Simulation summary

When tetragonal LaCu4GeP2 [P4/nmm] is calculated with DFT-r2SCAN, the reflectance dip wavelength is 740 nm and the reflectance R(λ_dip) is 42 %.